ordered W0.75Mo0.25O3 [P4/mmm, No. 123]
functional: r²SCAN
remark: doubtful
hole effective mass (harmonic mean over directions): 1.713 m_0

Ni2InSb [P21, No. 4]
functional: MACE-MPA-0 (machine-learned potential)
remark: without LO-TO splitting
highest optical phonon frequency at Γ: 191 1/cm

MnIn2O4 [Fd-3m]
functional: HSE
calculated lowest direct bandgap: 2.150 eV
largest local magnetic moment (spin contribution): 4.154 μ_B

PtV2Nb2O9 [Cmc21, No. 36]
functional: r²SCAN
largest local magnetic moment (spin contribution): 1.810 μ_B